Calculated properties

1. germanium dioxide (No. 61), with the lattice vectors of TiO₂: HSE12 calculated energy gap 3.37 eV; vs expt.: unstrained GeO2 (amorphous): optical gap 5.6 eV (absorption edge, fused glass)